Calculated properties

adsorbate-free Ir(111), surface Ir atom (bonded to H and 9 Ir, and to Si of the adsorbate; 0.1 Å above the adsorbate-free surface's top heavy atom; one of 2 alike) beside reacted SiH2(NEt2)2 (split into C8H20N2Si (on Ir) and 2 × H (on Ir)), θ = 0.63 nm⁻² by r²SCAN ΔSCF on r²SCAN+rVV10 geometries (remark: its lab check passed, but had no case like this; other products may be lower) => BE(Ir 4f7/2) relative to the Fermi edge with single-line experimental calibration 60.51 eV, E_B(Ir 4f7/2) − E_B(substrate Ir 4f7/2) -0.30 eV, Ir 4f7/2 XPS shift due to initial-state effects, measured from the substrate's own peak -0.51 eV, screening component of the substrate-referenced iridium 4f7/2 binding-energy shift 0.21 eV